amorphous SiO2 surface with a coverage of 4.1 OH/nm², etch step (*O)3SiF + HCl(g) + H2O(g) → (*O)2SiClF + *OH + H2O(g) (HCl breaking the Si-O back bond, with H2O as the proton's relay), at the Si that starts bonded to F at 1.58, O at 1.60, O at 1.61 and O at 1.63 Å, whose 1.63 Å bond breaks, 1.45 nm² cell | HSE06-D3(BJ)//r²SCAN+rVV10 with a CCSD(T) cluster correction (remark: r2SCAN+rVV10 missed its lab check on barriers; a lower path may exist; one patch of a glass that a learned potential made; one site of one small amorphous model; the reference surface relaxed to a lower form; the surface is metastable, as it has a lower form) | activation barrier (from the adsorbed state): 1.16 eV | transition-state energy (relative to the separated reactants): 0.36 eV | reverse barrier (from the adsorbed products): 1.69 eV | overall barrier (largest rise from any state to a later one, desorption included): 1.21 eV
clean TiN (100) facet, reaction Ru(dmbd)(CO)3 → Ru(CO)3* + dmbd* (Ru(dmbd)(CO)3 = tricarbonyl(2,3-dimethylbutadiene)ruthenium) at a full inhibitor layer of acetic acid (bound by AcOH → C2H3O2* + ½ H2; 5.6 per nm²), 1.78 nm² cell | optB88-vdW//r²SCAN+rVV10 (remark: not checked against measurements; from a constrained structure, not a true saddle; its electronic state is in doubt) | activation barrier (from the adsorbed state): 4.19 eV